| crystal | symmetry | case | functional | result |
|---|---|---|---|---|
| BaMnSb2 | I4/mmm | +1.5% uniaxial strain along [110], other dimensions held | r2SCAN meta-GGA | net magnetization 0.00 Bohr magnetons per atom |
| BVO4 | I-4 | - | r2SCAN meta-GGA | calculated Eg 3.24 eV |